1. hexagonal NbAu₂(101̄0) on cubic ZrO₂(111): r2SCAN+rVV10 shortest distance across 2.05 Å, interface dipole 0.429 eV
2. cubic C(110) on cubic ScNiBi(110): r2SCAN+rVV10 shortest distance across 2.09 Å
3. orthorhombic IrSi(011) on rhombohedral InSe(0001): r2SCAN+rVV10 shortest distance across 2.58 Å, interface dipole 0.484 eV
4. orthorhombic CuTe(001) on TiO₂(110) [P4₂/mnm]: r2SCAN+rVV10 shortest distance across 3.16 Å, interface dipole -0.586 eV
5. orthorhombic Cu₂SnTe₃(010) on cubic AlAs(100): r2SCAN+rVV10 shortest distance across 2.36 Å, interface dipole -1.33 eV
6. InSe(0001) [P6₃/mmc] on cubic Si(111), coincidence cell 2: r2SCAN+rVV10 shortest distance across 2.39 Å
7. Fm-3m Ag(111) on I4/mmm Tb2O2Te(101), fit 4: r2SCAN+rVV10 shortest distance across 2.61 Å, interface dipole 1.99 eV
8. cubic RuAl(110) on rhombohedral KPrTe₂(101̄4), coincidence cell 2: r2SCAN+rVV10 shortest distance across 2.64 Å, interface dipole 1.13 eV
9. tetragonal Mn₂Au(001) on trirutile Bi₂MgO₆(100): r2SCAN+rVV10 shortest distance across 1.88 Å, interface dipole -2.87 eV
10. Pm-3m KMgH3(100) on F-43m InP(100), fit 2: r2SCAN+rVV10 shortest distance across 1.43 Å, interface dipole -3.10 eV
11. Im-3m Na(100) on Pnma MoO3(100): r2SCAN+rVV10 shortest distance across 2.20 Å, interface dipole -3.92 eV
12. monoclinic CuAl(112̄) on cubic ZnSe₂(110): r2SCAN+rVV10 shortest distance across 2.34 Å, interface dipole -0.236 eV